DFT results

Within PET-OMat-S (machine-learned potential), Nb3Mn5Co3Zn [P3m1] (+1.5% uniaxial strain along [0001]) is found to have a V/N of 12.9 A^3/atom.
trigonal TiMn₂Se₆ [P3̄m1, trigonal] (P = 3 GPa) was studied in HSE06, where its theoretical bandgap equals 0.00 eV.
Within PET-MAD-S 1.6 (machine-learned potential), Sn4Ge4SeSTe6 [P-1] (-1.2% biaxial strain in the (001) plane) is found to have an E_strained − E_unstrained of 2.272 meV/atom and a ⟨σ∥⟩ (tension positive) of -1.081 GPa.
monoclinic MgIn₂Se₂Te₂ [C2, monoclinic] (ε_biax = -3.6% in the (001) plane) was studied in r2SCAN, where its V/N equals 31.2 A^3/atom.
trigonal CoNiAl [P3m1, trigonal] was studied in PET-OMat-S (machine-learned potential), where its bulk modulus equals 147 GPa.
Within r2SCAN, CrNi6Al [P4/mmm] (on the lattice of CrNi6Sn) is found to have a magnetization M of 0.42 μB/atom.
Within CHGNet 0.3.0 (machine-learned potential), Ruddlesden–Popper Sr₃V₂O₇ [I4/mmm, tetragonal] (+1.2% uniaxial strain parallel to [100]) is found to have an E_strained − E_unstrained of 0.502 meV/atom and a stress along the uniaxial loading direction (positive for tension) of 1.011 GPa.
cubic HfN [F4̄3m, cubic] was studied in r2SCAN, where its D_calc equals 10.92 g/cm3, its average nearest-neighbor distance equals 2.119 angstrom, its a equals 4.893 angstrom and its minimum pair distance r_min around Hf sites equals 2.119 angstrom. When HfN (Fm-3m) is measured, the density is 14 g/cm³.
Within PBEsol, NbRu4Ge3 [Pmmm] is found to have a V/N of 14.0 A^3/atom.
tetragonal NpAsS [P4/nmm, tetragonal] (under biaxial strain of +1.5% in the (001) plane, other dimensions fixed) was studied in LDA, where its theoretical bandgap equals 0.00 eV.
Within LDA, orthorhombic Ru₄Co [Immm, orthorhombic] is found to have an electronic DOS in a window of about ±0.2 eV centered on the Fermi energy of 1.133 states/eV per atom.
Within r2SCAN, orthorhombic Sr₄Al₅Cd [Amm2, orthorhombic] is found to have a D_calc of 3.302 g/cm3, an average nearest-neighbor distance of 2.987 angstrom, an a of 4.631 angstrom, a b-axis lattice constant of 4.470 angstrom, a lattice constant c of 29.05 angstrom and a Cd-site bond length averaged over the 3 nearest neighbours of 2.728 angstrom.
Within PBEsol+DMFT, RhNiSi3Ge [P2/m] is found to have a largest persistent d-electron local moment in the paramagnet of 0.038 Bohr magnetons, a largest instantaneous d-shell magnetic moment of 1.129 Bohr magnetons and a quasi-particle mass in units of the bare band mass of 1.040.
Within r2SCAN+D3(BJ), a 2D form of CdI₂ is found to have a theoretical minimum direct band gap of 3.136 eV.
tetragonal VPd [P4/mmm, tetragonal] was studied in PBEsol, where its ΔEf equals -0.22 eV atom⁻¹.
orthorhombic Ag₃Pd₃InSb [Imm2, orthorhombic] (under biaxial strain of +2.4% in the (010) plane, other dimensions fixed) was studied in r2SCAN+SOC, where its theoretical bandgap equals 0.00 eV.